Computed values

## SiH3CH3 on Si-terminated C54 TiSi2(111) with 15.4 preadsorbed F atoms per nm², 1.36 nm² of surface per periodic cell
rev-vdW-DF2 results
remark: the surface itself rearranges; the layer rearranges into a lower form than its reference; the layer has a lower arrangement that the search missed; may include a further rebuilding of the surface
d(C–H) in the adsorbate: 1.10 angstrom
d(C–Si) in the adsorbate: 1.88 angstrom
maximum Si-H bond length within the adsorbate: 1.50 angstrom

## SiH3CH3* on Si-terminated CoSi2(111) precovered with 16.1 Si*/nm², 1.12 nm² of surface per periodic cell
rev-vdW-DF2 results
d(C–H) in the adsorbate: 1.10 angstrom
d(C–Si) in the adsorbate: 1.88 angstrom
maximum Si-H bond length within the adsorbate: 1.50 angstrom

## CH2OH on F-precovered Rh(111) (11.9 F/nm²), 1.01 nm² of surface per periodic cell
rev-vdW-DF2 results
remark: includes a transfer of charge that depends on the cell, and is probably overstated
d(C–H) in the adsorbate: 1.09 angstrom
d(C–O) in the adsorbate: 1.28 angstrom
d(O–H) in the adsorbate: 1.01 angstrom